Calculated properties

DFT (PBEsol) gives the Mo_3 cluster on α-cristobalite SiO2(101) (2.4 OSiMe3/nm², 2.4 OH/nm²) (not reacted with the substrate) (remark: the same calculation in r2SCAN+rVV10 missed its lab check; may include a change of the surface itself; an atom lies within the surface; rests on an intact structure that is metastable against reacting with the surface; the program warned about an electronic state; the flat form isn't level) an energy of the heaped or upright form less the flat-lying form of -0.29 eV.
optB88-vdW on rev-vdW-DF2 geometries gives an ordered monolayer of the carboxylic acid C7HF5O2 (R-COOH → RCOO* + ½ H2, R = pentafluorophenyl) on unmodified copper (111) (molecular coverage 3.64 nm⁻², 2 per periodic cell) (remark: not checked against measurements) a reaction energy per molecule (from the uncoated surface and the gas, negative if favourable) of -1.31 eV.
r2SCAN+rVV10 gives the reaction Si2H6(g) + H* → SiH3* + SiH4(g) (exchange with a surface group; the molecule's Si atom gives one of its own H atoms to the leaving group, and takes the surface's) at a surface Si atom on H-covered Si(001)-2×1, with one C atom just under the site (2.36 nm² cell) a Si-Si distance at the transition state (a bond that the reaction forms) of 3.09 Å, a Si-H distance at the transition state (a bond that the reaction forms, shorter of two) of 1.55 Å, a Si-H distance at the transition state (a bond that the reaction forms, longer of two) of 2.14 Å, a Si-Si distance at the transition state (a bond that the reaction breaks) of 2.61 Å, a Si-H distance at the transition state (a bond that the reaction breaks, shorter of two) of 1.52 Å and a Si-H distance at the transition state (a bond that the reaction breaks, longer of two) of 1.87 Å.
r2SCAN meta-GGA predicts that the 11 non-hydroxyl O atoms (those within 4 Å of the defect) at interstitial H (charge +1; as a hydroxyl; nearest metals Ga at 2.3 Å, In at 2.6 Å, In at 2.8 Å, In at 3.0 Å and In at 3.0 Å) in amorphous InGaO_x (In/Ga = 3/1) (remark: not checked against measurements; a learned potential made the glass; without the cell's charged background, about 0.2 eV higher per unit of positive charge) has a mean initial-state O 1s binding-energy shift (relative to the same atoms without the defect) of 0.00 eV.
DFT (PBEsol) gives Si on Ru's site in a stack of amorphous HfO2 between Ru(0001) electrodes (in the electrode's outer plane at interface 1, at a site bonded to 1 Hf + 9 Ru, 10.5×10¹³ per cm²) (remark: one site in one model; only its sign was checked against measurements) a shift of the electron barrier (positive if the effective work function rises) of -0.06 eV.
rev-vdW-DF2 predicts that CH3CHC adsorbed on Mo/N-terminated β-Mo2N(001) (remark: this method missed its lab check) has a formation energy (against CH4(g) and H2(g)) of 1.73 eV.
optB88-vdW//rev-vdW-DF2 predicts that the reaction BH2Br* → BHBr* + H* on W(110) (remark: not checked against measurements) has a reaction energy (each species adsorbed separately) of -0.01 eV.
r2SCAN meta-GGA gives an O atom (bonded to 1 In, 1 Ga and 2 Zn; 3.61 Å from the defect) at interstitial H (charge +1; as a hydroxyl; nearest metals Ga at 2.4 Å, In at 2.6 Å, Ga at 2.8 Å, Ga at 2.9 Å and Zn at 3.0 Å) in amorphous InGaZnO4 (a-InGaZnO4) (remark: such values missed their lab check; a learned potential made the glass; includes a lasting rearrangement of the glass) a quadrupole coupling C_Q of ¹⁷O of 2.31 MHz and a field-gradient asymmetry η of 0.64.
a mean-field microkinetic model on optB88-vdW//rev-vdW-DF2 (worse than guessing on published processes) predicts that NiAl thermal ALD on Al/Ni-terminated NiAl(110) using NiCl2 followed by Al(CH3CH(CH2)CH3)3 (doses: 10 Pa for 2 s then 100 Pa for 10 s, with 5 s purges) (remark: this model missed its lab check; growth from the precursor alone may be false; growth, with solid C favoured; the amount may depend on the film's assumed reach; the co-reactant alone keeps depositing its own metal) has a net Al growth per cycle (300 °C) of 6.0 atoms/nm² and a net Ni growth per cycle (300 °C) of 6.9 atoms/nm².
HSE06 hybrid DFT predicts that monoclinic (P21/c) Hf0.5Zr0.5O2 with Y on 6.25% and Sc on 6.25% of cation sites and compensating vacancies on 3.12% of O sites (fully relaxed Hf14Zr14Y2Sc2O62 supercell, one special quasi-random structure) (remark: not checked against measurements) has a shortest edge of the pseudocubic cell of 5.180 Å, a middle edge of the pseudocubic cell of 5.183 Å and a longest edge of the pseudocubic cell of 5.332 Å.
scalar-relativistic r2SCAN predicts that the cadmium–tantalum neutral-atom pair in isolation (lowest-energy state found, with respect to the isolated atoms) (remark: not checked against measurements) has an interaction energy (0.9 Å apart) of 414.1 eV and an interaction energy (1 Å apart) of 256.6 eV.
r2SCAN-D4/SMD//B3LYP-D4 gives the aqueous cleavage of the Si-O bond of Si(OH)3-OH by two HF (3 additional explicit water molecules, 1 M preassociated etchant, associative pathway) (remark: this method missed its lab check; the change with temperature is unreliable) a log10 of the Eyring rate per bond in s⁻¹ (80 °C, 1 mol/L of preassociated etchant) of 3.9.
PBEsol on rescaled r2SCAN geometries predicts that decohesion at a (111) layer of interstitial hydrogen atoms in Ge in Fd-3m (H coverage 3.58 atoms nm⁻² or 1 per 2 primitive 1×1 cells, no net cell charge, cleavage through a 2.46 Å interlayer gap) (remark: not checked against measurements; may be of another magnetic state) has a change in the rigid work of separation per H atom (from the pure crystal's) of -1.97 eV, a peak traction (in rigid separation, estimated at r2SCAN's peak opening) of 9.74 GPa and a relative change in the peak traction (from the pure crystal's, estimated at r2SCAN's peak opening) of -43.0 %.
transition-state theory on r2SCAN+rVV10 (no better than guessing on published processes) predicts that the initial uptake of bis(ethylcyclopentadienyl)ruthenium after the inhibitor dichlorodimethylsilane (100 Pa; a layer with a one-molecule gap in each cell wherever it stays) on uncovered TiN(100) vs. amorphous Si3N4 functionalized with NH2 at 4.3/nm² and NH at 4.3/nm² (at 10 Pa precursor) (remark: this method missed its lab check on sticking probabilities; first steps on ideal surfaces, not a film's selectivity; one patch of a glass that a learned potential made; the limits are for a further step that takes 1 s or no time; the slab has a lower form; this approach missed its lab check on selectivity; uptake on TiN(100) may be too high) has a lower limit of log10 of the uptake rate on TiN(100) over that on Si3N4 (250 °C) of 16.3, a lower limit of log10 of the uptake rate on TiN(100) over that on Si3N4 (350 °C) of 13.8, a upper limit of log10 of the uptake rate on TiN(100) over that on Si3N4 (250 °C) of 20.5 and a upper limit of log10 of the uptake rate on TiN(100) over that on Si3N4 (350 °C) of 17.3.
DFT (PBEsol) predicts that a free-standing (100) slab, 1.84 nm thick, of CoAl in Pm-3m (13-layer slab, Al-terminated on both sides) has a density of states at the Fermi level of 0.473 states/(eV atom).
PBE0-D3(BJ)//ωB97X-D3(BJ) predicts that the gas-phase dissociation AlMe2(tBu) → AlMe2 + tBu (remark: not checked against measurements) has a bond dissociation energy at 0 K of 2.73 eV.
HSE06 hybrid DFT gives interstitial O near the interface of SiO2 on Si(001) under 1.5% biaxial compression (8.1 Å into the Si from interface 1, bonded to 2 Si at charge 0) (remark: one site in one model) a net spin moment (charge state 0) of 0.00 μB, a length of the O atom's shortest bond, to Si (charge state 0) of 1.616 Å and an intrinsic atomic orbital (IAO) charge of the O atom (charge state 0) of -0.92 e.
transition-state theory on rev-vdW-DF2//r2SCAN+rVV10 gives the reaction AsH3(g) → AsH2* + H* (dissociative adsorption) at the two atoms of one dimer (bare Si and bare Si) on clean Si(001)-2×1, strained by +3.0% in its plane (2.51 nm² cell) (remark: r2SCAN+rVV10 missed its lab check on barriers) a log10 of the rate of crossing the barrier in s⁻¹ (from the gas at 1 Torr, per free site, 400 °C) of 4.6, a log10 of the rate of crossing the barrier in s⁻¹ (from the gas at 1 Torr, per free site, 600 °C) of 4.1, a log10 of the rate of crossing the barrier in s⁻¹ (from the gas at 1 Torr, per free site, 800 °C) of 3.9, a log10 of the rate of crossing the barrier in s⁻¹ (from the gas at 1 Torr, per free site, 1000 °C) of 3.8, a log10 of the rate constant of crossing the barrier in s⁻¹ (from the adsorbed state, 400 °C) of 9.4 and a log10 of the rate constant of crossing the barrier in s⁻¹ (from the adsorbed state, 600 °C) of 10.1.
binary-encounter-Bethe (BEB) theory on Hartree-Fock orbitals with an ωB97M-V threshold gives gaseous RuBr4 (name: ruthenium tetrabromide) (remark: not checked against measurements; Hartree-Fock's electronic state may differ from DFT's) a total electron-impact ionization cross section at 70 eV of 19.5 Å², a total electron-impact ionization cross section at 100 eV of 18.5 Å², a total electron-impact ionization cross section at 200 eV of 14.3 Å², a total electron-impact ionization cross section at 500 eV of 8.18 Å² and a total electron-impact ionization cross section at 1000 eV of 4.91 Å².
r2SCAN+rVV10 gives the reaction Hf-O + H2 → Hf-H + H-O of one molecule with one Hf-O bond in non-crystalline HfSiO4 (at one 2.07 Å bond picked as typical, with the attacked Hf bonded to 6 O, and the leaving O to 1 Si and 2 Hf at angles of 100° and 141° to the bond, at the transition state) (remark: a learned potential made the glass; the attacked bond doesn't fully break) a distance from the attacked Hf to the leaving O of 2.18 Å, a distance from the attacked Hf to the molecule's attacking H of 1.87 Å, a distance from the molecule's attacking H to the transferred H of 2.32 Å and a distance from the leaving O to the transferred H of 0.99 Å.
PBEsol on HSE06 geometries predicts that Si(N) in beta-Si3N4 (defect charge 0, S = 1/2, N position (3 × Si, d_avg = 1.73 Å), ~C3h point symmetry) (remark: this charge is never the stable one) has a net spin on all the N atoms of 0.35 electrons and a net spin on all the Si atoms of 0.65 electrons.
r2SCAN+rVV10 gives polar orthorhombic HfO2 (Pca2₁) with N on 3.12% of anion sites, charge-compensated by vacancies on 1.56% of O sites (film orientation: (001), biaxial strain: +2%, cell: Hf32O61N2) a mean Bader charge of Hf of 2.72 e, a mean Bader charge of O of -1.37 e and a mean Bader charge of N of -1.74 e.
rev-vdW-DF2//r2SCAN+rVV10 predicts that the reaction Al(hfac)* + F* + Hhfac(g) → Al(hfac)2* + HF(g) at a top Al atom (originally bonded to 5 F) on α-phase AlF3(11-20) (surface area of 1.39 nm² per cell) (remark: not checked against measurements; a state may be metastable) has a reaction energy of the ligand's uptake of -0.31 eV.
r2SCAN+rVV10//rev-vdW-DF2 predicts that the reaction RhCl(PF3)2* + Si* → Rh(PF3)2* + SiCl* on Rh(111) precovered with 10.2 Si per nm² (1.57 nm² cell) (remark: the same calculation in rev-vdW-DF2 missed its lab check on clean surfaces' barriers; an adsorbed state may be short-lived; it may split as it lands; the surface itself rearranges; the barrier may be too low, as DFT didn't follow the whole path; the slab's lower magnetic state isn't used) has an activation barrier from the separately adsorbed reactants of 0.61 eV.
transition-state theory on r2SCAN-D4//PBE0-D3(BJ) predicts that the gas-phase reaction Ge(OiPr)2 → GeH(OiPr) + Me2CO (remark: not checked against measurements; the saddle lies below the separated products) has a log10 of the high-pressure rate constant in s⁻¹ (200 °C) of 0.3, a log10 of the high-pressure rate constant in s⁻¹ (300 °C) of 2.6 and a log10 of the high-pressure rate constant in s⁻¹ (400 °C) of 4.3.
r2SCAN meta-GGA predicts that an H atom (of a hydroxyl; nearest O at 0.973 and 2.19 Å; its O has In at 2.25 Å (which has 5 O), In at 2.31 Å (5 O), In at 2.50 Å (5 O)) at interstitial H (charge -1; as a hydroxyl; nearest metals In at 2.6 Å, Zn at 2.6 Å, In at 2.6 Å, Zn at 2.7 Å and In at 2.9 Å) in amorphous InZnO_x (In/Zn = 1/1) (remark: such values missed their lab check, which had only other elements; a learned potential made the glass; it may ionize in a larger cell; metals trap two of the electrons, and in HSE06 such forms are almost never as stable as charge +1) has a quadrupole coupling C_Q of ²H of 0.278 MHz and a field-gradient asymmetry η of 0.03.
a collision-limit estimate on PBE0-D3(BJ) predicts that the gas-phase reaction LaPhCl2 → LaCl2 + Ph (remark: not checked against measurements) has a log10 of an upper bound on the high-pressure rate constant in s⁻¹ (200 °C) of -16.9, a log10 of an upper bound on the high-pressure rate constant in s⁻¹ (300 °C) of -10.7 and a log10 of an upper bound on the high-pressure rate constant in s⁻¹ (400 °C) of -6.3.
r2SCAN-D4/SMD//B3LYP-D4 predicts that the aqueous reaction of the HF2⁻ anion with Zn(OH)(H2O)2-OZn(OH)(H2O)2 (a model cluster for oxides of In, Ga, Zn or Sn, including IGZO and ITO) that breaks the Zn-O bond (pathway with the entering group first bound to the metal, at 1 M etchant with 3 more explicit waters) (remark: this method missed its lab check; the change with temperature is unreliable; the metal has fewer neighbors than in many solids, so may react far more easily than its film; the metal may hold too few waters; ωB97M-V's barriers on metals are below measured ones; forms with a further bridge, which can be much lower, were left out) has a log10 of the Eyring rate per bond in s⁻¹ (80 °C, 1 mol/L of etchant) of 6.2.
r2SCAN+rVV10 + harmonic transition-state theory on rescaled rev-vdW-DF2 geometries and vibrations gives O out-diffusion at Si-terminated IrSi(011) (axes b < a < c, 1.3 O atoms/nm², from its most stable site 2.15 to 4.3 Å deep to that up to 2.15 Å deep) (remark: not checked against measurements; a whole plane shifted sideways, so it may depend on the slab's size) a log10 of the rate constant in s⁻¹ (200 °C) of 7.0, a log10 of the rate constant in s⁻¹ (300 °C) of 8.0 and a log10 of the rate constant in s⁻¹ (400 °C) of 8.7.
LAK on r2SCAN geometries gives an O atom (neighbours Ga at 1.78 Å (which has 3 O), Ga at 1.82 Å (4 O); 2.78 Å from the defect) at an O vacancy holding two H (charge +1; as H2; the missing O was bonded to 2 Ga and 2 Zn; nearest metals Ga at 1.9 Å, Zn at 2.4 Å, Zn at 3.0 Å, Zn at 3.0 Å and Ga at 3.1 Å) in amorphous GaZnO_x (Ga/Zn = 1/1) (remark: a learned potential made the glass; this form is never the stable one in HSE06) a net s spin on the atom (in its PAW sphere) of 0.006 electrons and a net p spin on the atom (in its PAW sphere) of 0.051 electrons.
rev-vdW-DF2//r2SCAN+rVV10 gives the removal of one surface atom as H2O(g) on hydroxylated anatase TiO2(001) (4.7 nm⁻² terminal OH) with 3.1 nm⁻² adsorbed HF (surface area of 1.28 nm² per cell) (remark: not checked against measurements; an upper bound) a removal energy (at the easiest site found, with any ligands taken from the surface) of 0.78 eV.
rev-vdW-DF2 gives Mo(CH3C(CH2)(CH3)N)((CH3)3CN) adsorbed on Si-terminated hexagonal MoSi2(10-11) a net Bader charge on the adsorbate of -1.95 e, a work function change on adsorption (one adsorbate per 1.78 nm²) of -0.90 eV and a highest harmonic wavenumber of the adsorbate of 3056 cm-1.